| Crystal | Space group | System | Theory | Remark | Surface energy [J/m2] |
|---|---|---|---|---|---|
| MnCoPdNi | Pmm2 | (110) surface, 6.4 Å film | revPBE | doubtful: it includes the strain energy of another functional's geometry | 1.66 |
| tetragonal Ni$_2$YGe$_2$ | I4/mmm | (100) facet, 4.1 Å slab | GGA-PBE | - | 1.34 |